DFT results

We ran rev-vdW-DF2//r2SCAN+rVV10 on the reaction H2S(g) → SH* + H* (dissociative adsorption) at the two atoms of one dimer (bare Ge and bare Ge) on otherwise hydrogen-covered germanium (001)-(2×1) surface (A = 2.56 nm² per surface cell) (remark: r2SCAN+rVV10 missed its lab check on barriers) and found that its activation barrier (from the adsorbed state) is 0.28 eV, its transition-state energy (relative to the separated reactants) is -0.31 eV and its reverse barrier is 1.18 eV. We ran PBEsol on the Σ13 [001] STGB on the (320) plane in BCC Fe (remark: the same calculation in r2SCAN missed its lab check; may depend on the cell's size) and found that its grain boundary energy is 1.808 J/m². We ran LDA on wurtzite AlN with 16.7% Mg and 16.7% Ge on the cation sublattice (0 GPa, Al32Mg8Ge8N48 quasirandom supercell, single configuration, one polar domain) (remark: not checked against measurements) and found that its piezoelectric constant e33 is 1.45 C/m², its piezoelectric constant e31 is -0.62 C/m², its piezoelectric constant e15 is -0.37 C/m² and its piezoelectric constant e31,f of a clamped film is -1.07 C/m². We ran a collision-limit estimate on ωB97M-V//PBE0-D3(BJ) on the gas-phase reaction Ti(NMe2)2(OiPr)2 → Ti(NMe2)2(OiPr) + OiPr (remark: not checked against measurements; unsure, as CCSD(T) disagrees) and found that its log10 of an upper bound on the high-pressure rate constant in s⁻¹ (200 °C) is -25.6, its log10 of an upper bound on the high-pressure rate constant in s⁻¹ (300 °C) is -17.5 and its log10 of an upper bound on the high-pressure rate constant in s⁻¹ (400 °C) is -11.8. When an H atom (neighbours Ga at 1.65 Å (which has 3 O), Zn at 1.95 Å (3 O), Zn at 2.25 Å (3 O); nearest O at 2.75 and 2.83 Å) at an O vacancy holding one H (charge 0; as H on metal; the missing O was bonded to 1 Ga and 3 Zn; nearest metals Ga at 1.8 Å, Zn at 2.1 Å, Zn at 2.2 Å, Zn at 3.0 Å and Ga at 3.3 Å) in amorphous Ga-Zn oxide (Ga:Zn = 1:2) is calculated with LAK on r2SCAN geometries (remark: a learned potential made the glass; this form is never the stable one in HSE06), the net s spin on the atom (in its PAW sphere) is 0.004 electrons. When the etch step *InF4 + *O + HF(g) + HF(g) → *InF4-F + *O-H + HF(g) (HF splitting its H-F bond over InF4 and O, with a second HF as the proton's relay) on F-terminated bixbyite In2O3(111) (10.1 F nm⁻²) (surface area of 1.78 nm² per cell) is calculated with rev-vdW-DF2//r2SCAN+rVV10 (remark: not checked against measurements; a barrierless path may exist; a higher saddle may lie on the way; other bonds change too; the saddle covers only a later part of the step; the saddle may be that of another motion; the surface has many forms, and lower ones may exist), the activation barrier (from the adsorbed state) is 0.58 eV and the overall barrier (largest rise from any state to a later one, desorption included) is 0.99 eV. When interstitial Co in BN (F-43m) is calculated with HSE06 (remark: a lower state may be missing; this method missed its lab check), the highest stable charge is 2 e and the lowest stable charge is -1 e. When the polar dissociation of an isolated RuClBr molecule to RuBr⁺ and Cl⁻ by electron impact is calculated with r2SCAN-D4//ωB97X-D3(BJ) (remark: not checked against measurements), the thermochemical threshold energy at 0 K is 8.52 eV. When the etch step *TiF2 + *F → TiF3(g) (the Ti is an adatom, and takes F from the terrace) on Ti(0001) with a terrace F coverage of 0.8 nm⁻² (surface area of 1.19 nm² per cell) is calculated with r2SCAN+rVV10 (remark: not checked against measurements; r2SCAN+rVV10's magnetism here may be an artefact), the reaction energy (to the adsorbed products, before desorption) is 0.53 eV. We ran r2SCAN-D4/SMD//B3LYP-D4 on Si-O hydrolysis of Si(OH)3-OHf(OH)3 (Hf silicate cluster) aided by H3PO4(aq) (with 3 extra explicit water molecules and 1 M etchant, via an associative route) (remark: this method missed its lab check; the metal has fewer neighbors than in many solids, so may react far more easily than its film; the metal may hold too few waters; forms with a further bridge, which can be much lower, were left out) and found that its Gibbs energy barrier at 25 °C (largest rise from the reactants or any minimum reached first) is 84.1 kJ/mol and its log10 of the Eyring rate per bond in s⁻¹ (25 °C, 1 mol/L of etchant) is -1.9. When the reaction Rh(CH2CHCHCH2)Cp(g) + 19 O3(g) → Rh(s) + 9 CO2(g) + 9/2 H2(g) + 19 O2(g) + H2O(g) is calculated with rev-vdW-DF2 (remark: this method missed its lab check, putting depositions too far uphill), the electronic reaction energy is -64.07 eV, the reaction free energy with each gas at 1 bar (200 °C) is -73.27 eV, the reaction free energy with each gas at 1 bar (300 °C) is -75.11 eV and the reaction free energy with each gas at 1 bar (400 °C) is -76.92 eV. When the reaction NH2* + H* → NH3(g) (recombinative desorption) at two neighbouring top atoms (Ga-NH2 and Ga-H) on GaN(0001) surface with spectator H adatoms away from the reaction site (H coverage of 3/4 monolayer, surface supercell of 1.05 nm²) is calculated with ωB97M-V//r2SCAN+rVV10 (remark: r2SCAN+rVV10 missed its lab check on barriers; the surface rearranged as it relaxed), the activation barrier is 1.89 eV, the reverse barrier (from the adsorbed products) is 0.66 eV and the overall barrier (largest rise from any state to a later one, desorption included) is 3.11 eV.